Computed values

orthorhombic Ru₂Pt(001) surface (space group Immm, No. 71), 4.1 Å thin film by PBE → electronic DOS in a window of about ±0.2 eV centered on the Fermi energy 1.720 states/eV per atom
orthorhombic HfSnGe₂O₈ (space group Cmm2, No. 35), neutral H at an interstitial site, 24-atom cell, chemical potentials of the pure elements by r2SCAN → ΔEf 1.7 eV
cubic PtGa(110) surface (space group P2₁3, No. 198), 10.4 Å thin film by PBE → electronic DOS in a window of about ±0.2 eV centered on the Fermi energy 0.367 states/eV per atom
rhombohedral ordered TiNCl₀.₅Br₀.₅ (space group R3m, No. 160), S substitutional on Cl, site fraction 1/4 by PBE+D3(BJ) (remark: doubtful) → total spin magnetic moment of the cell 0.127 μ_B, largest atomic spin magnetic moment 0.025 μ_B
MoSeTe, Br substitutional on Te (site 1 of 2) in a sheet, doped with 12.5% bromine by LDA → calculated HOMO-LUMO energy gap ΔEHL 0.000 eV
trigonal TiMoSe₂Te₂ (space group P3m1, No. 156), neutral Te on the Se site (next to 3 Mo), calculated in a cell of 24 atoms by rev-vdW-DF2 → mean radial shift ⟨Δr⟩ of the defect's first neighbours (negative if inward) 0.054 Å, displacement d_max of the most displaced host atom 0.054 Å
monoclinic ScBiSb₂Se₃Te₃ (space group Pm, No. 6), isolated sheet, N = 2 layers by HSE06 → calculated minimum direct band gap 0.859 eV
hexagonal ordered Cs₃OI₀.₅Cl₀.₅ (space group P6̄m2, No. 187) by LDA → conduction-band effective mass 0.32 mₑ
hexagonal AuAg(112̄0) surface (space group P6̄m2, No. 187), 7.3 Å thin film by PBE → surface energy 0.9 J/m^2
V2Cl2FBr3, sheet by HSE03 → largest atomic spin magnetic moment 1.567 μ_B
monoclinic AuCu₂Sn₃ (space group C2/m, No. 12) by PET-OMAD-S (machine-learned potential) → lowest zone-center optical phonon frequency (negative if imaginary) 35.84 1/cm
NiAl, (110) film, about 14 Å thick by PBEsol → E_vac − EF 4.8 eV
SnSi11 (space group P-4m2), neutral Sn-on-Si antisite (site 1 of 6), 24-atom cell by PBEsol → mean radial shift ⟨Δr⟩ of the defect's first neighbours (negative if inward) 0.166 Å, displacement d_max of the most displaced host atom 0.172 Å
CoIrSi4 (space group P4/mmm), (101) surface, 12.8 Å film by vdW-DF (remark: doubtful: it includes the strain energy of another functional's geometry) → surface energy 1.1 J/m^2
GaAl2P3 (space group P3m1) by PBE → formation enthalpy -0.6 eV/atom
monoclinic Zr₂TiSe₆ (space group C2/m, No. 12), isolated sheet, 1L by rev-vdW-DF2 → formation enthalpy -1.2 eV/atom
rhombohedral K₂NaAu₃Sb₂ (space group R3̄m, No. 166) by PET-MAD-S 1.6 (machine-learned potential) → cell volume per atom 29 Å^3/atom
orthorhombic Ta₃WMo₂ (space group Amm2, No. 38) by SevenNet-0 (machine-learned potential) → vt (polycrystal) 1.526 km/s, Debye characteristic temperature from elastic data 200.5 K
rock-salt BaTe (space group Fm-3m), (110) surface, 12.5 Å film by PET-MAD-S 1.6 (machine-learned potential) → surface energy 0.6 J/m^2
rhombohedral ordered AlTe₀.₅Se₀.₅ (space group R3m, No. 160) by HSE06@PBE → calculated width of the largest electronic gap close to EF 1.428 eV, calculated HOMO-LUMO energy gap ΔEHL 1.428 eV
In2Ga2AlAs5 (space group R3m), (11-20) surface, 6.3 Å film by r2SCAN → E_vac − E_VBM 5.3 eV
Mo2S3Se (space group P3m1), neutral Mo-on-S antisite (site 3 of 3), 24-atom cell, from the pure elements by rev-vdW-DF2 → ΔEf 5.3 eV
trigonal Sc₂Ge₂Se₅ (space group P3̄m1, No. 164) by SCAN (remark: doubtful: it includes the strain energy of another functional's geometry) → formation enthalpy -1.1 eV/atom
monoclinic TaSnSe₄ (space group P2/m, No. 10) by PBE+D3(BJ) → electronic DOS in a window of about ±0.2 eV centered on the Fermi energy 0.424 states/eV per atom